Calculated properties

* monoclinic ZrO2, Ge_Zr-F_i associate, charge 0, spin 1/2, about C1 symmetry, nucleus: Zr with 7 O at 2.08 to 2.36 Å and 1 F at 2.15 Å, 2.21 Å from the atom with the most spin: r2SCAN on HSE06 geometries (remark: a lower, rearranged state exists; the isotropic part lacks core polarization; in a test radical the isotropic part was over 25% off the all-electron value) axial ⁹¹Zr hyperfine coupling b (A∥ = a + 2b) 0.72 MHz
* HfZrO4 (Pc), Si_Hf-H_i associate, polar orthorhombic phase, Hf and Zr in alternate (001) planes, charge 0, spin 1/2, about C1 symmetry, nucleus: Zr with 7 O at 2.09 to 2.31 Å, 3.3 Å from the atom with the most spin: r2SCAN on HSE06 geometries (remark: this charge is never the stable one; the isotropic part lacks core polarization; in a test radical the isotropic part was over 25% off the all-electron value) axial ⁹¹Zr hyperfine coupling b (A∥ = a + 2b) -0.80 MHz